Simulation summary

SiH4 over a complete fcc-hollow H adlayer on Ru(0001) (coverage 0.99 per nm², intact) was studied in rev-vdW-DF2 (remark: not checked against measurements), where its E_ad (negative values indicate attraction to the surface) equals -0.19 eV.

Within r2SCAN+rVV10, hydroxylated anatase TiO2(001) (4.7 terminal OH per nm²) with adsorbed Si2H6 (coverage 0.78 per nm², intact) (remark: not checked against measurements; the real surface's reconstruction is left out; at best metastable, as a reacted form is lower in r2SCAN+rVV10) is found to have an E_ad (negative values indicate attraction to the surface) of -0.41 eV.

Ti(OiPr)4 adsorbed on amorphous HfO2 with 6.7 OH per nm² (coverage 0.42 per nm², intact) was studied in ωB97M-V//r2SCAN+rVV10 (remark: not checked against measurements; one small patch, and a learned potential made the glass), where its E_ad (negative values indicate attraction to the surface) equals -2.64 eV.

HF on O-terminated TiN(111), with 1 ML O in the next-layer N sites and 1/3 of the O atoms capped by H (coverage 1.08 per nm², intact) was studied in vdW-DF2 (remark: not checked against measurements; an idealized termination), where its E_ad (negative values indicate attraction to the surface) equals -0.56 eV.